Simulation summary

[DFT (PBE)] TiC/HfO2 (2.5 nm)/SiO2 (0.7 nm) with 3 N in the oxygen plane and 4 Ga in the contact plane: work of separation = 4.61 J/m²
[DFT (PBE)] SiO2(0.7 nm)/HfO2(2.4 nm)/TiN heterostructure having 1 Al and 2 Zr in its capping plane, 3 atom(s) missing from its oxygen plane, 4 missing from its contact plane and 2 O incorporated in its second plane: work of separation = 7.62 J/m²
[DFT (PBE)] CoSi2 on Si, type A, 1/3 B in plane 2, doped to 2 × 10²⁰ cm⁻³: work of separation = 2.69 J/m²
[PBEsol rigid separation] HfN-gated HfO2/SiO2 stack (t_HfO2 = 2.83 nm, t_SiO2 = 0.5 nm, Al ×1 in cap plane, C ×2 and N ×1 in O plane): work of separation = 8.26 J/m²
[PBEsol rigid separation] MOS structure with WC gate, 2 nm HfO2 dielectric and 0.4 nm SiO2 interlayer (1 Sc in the capping plane, 3 N in the O plane): work of separation = 7.66 J/m²
[VASP (PBEsol)] Cu Σ5(210) grain boundary co-doped with C and Y: work of separation = 2.65 J/m², segregation energy = -1.65 eV per solute, boundary expansion = 1.11 Å
[our DFT code (LDA)] Zr3Si5 on silicon doped at 2.5 × 10²⁰ cm⁻³ with gallium occupying 2/3 of the sites in plane 1: work of separation = 2.95 J/m², Fermi level's depth in the slab's own bands = 0.00 eV, log10 of the n-type contact resistivity = -9.16 Ω cm², log10 of the p-type contact resistivity = -8.78 Ω cm²
[DFT (PBE)] MOS structure with TaC gate, 1.8 nm HfO2 dielectric and 0.7 nm SiO2 interlayer (3 Ti in the capping plane, 3 N in the O plane): work of separation = 5.56 J/m²
[PBEsol rigid separation] ZrN/HfO2 (1.8 nm)/SiO2 (0.7 nm) gate stack with 1 Zr in the cap plane, 3 vacancies in the oxygen plane, 4 vacancies in the contact plane and 2 C in the second plane: work of separation = 9.14 J/m²